Simulation summary

crystal  system  theory  remark  initial-state C 1s core-level shift (CLS) in binding energy due to the defect for a single atom at 3.2 Å from its centre (lower in value of 2 inequivalent sites there) [eV]  initial-state C 1s core-level shift (CLS) in binding energy due to the defect for a single atom at 3.2 Å from its centre (higher in value of 2 inequivalent sites there) [eV]  initial-state Si 2p XPS shift produced by the defect at a single atomic site 3.3 Å from its center [eV]  initial-state C 1s XPS shift produced by the defect at a single atomic site 3.4 Å from its center [eV]
SiO<sub>2</sub> film on (11-20)-oriented 4H-SiC  Si on C's site (charge 0; 2.0 Å into the 4H-SiC from the interface; nearest its centre are Si at 0.0 Å, C at 2.0 Å and Si at 2.2 Å) in a stack  PBEsol on HSE06 geometries  atoms' shifts narrowly missed their lab check; one small model of the interface  0.17  0.29  0.13  0.09